{"compound": "hydroxylated monoclinic HfO2(-111) surface bearing 2.3 terminal OH, 2.3 bridging OH and 2.3 H2O per nm²", "system": "reaction O-H* + HfCl4 → O-HfCl3* + HCl (first ligand exchange), 1.31 nm² surface cell", "method": "RPBE//r2SCAN+rVV10", "remark": "r2SCAN+rVV10 missed its lab check on barriers; a higher saddle may lie on the way; other bonds change too; the path ends above the lowest product, and the step's own rise may be far lower; the products lie above the transition state; the saddle covers only part of the step; the saddle may be that of another motion", "overall E_a (max. rise from any state to a later state, incl. desorption) [eV]": 1.17}
{"compound": "(0001) surface of fluorinated α-Al2O3, 15.3 F atoms/nm²", "system": "ligand transfer F* + CH3COCl → Cl* + CH3COF, which hands Cl to a top Al atom (originally bonded to 3 O and 3 F), surface unit cell of 1.37 nm²", "method": "r2SCAN+rVV10", "remark": "this method missed its lab check on barriers; a higher saddle may lie on the way; a surface atom is also pulled from its site; the product has a lower form; the products lie above the transition state; the saddle covers only part of the step", "overall activation barrier including product desorption (maximum energy increase from any state to a subsequent one) [eV]": 2.99}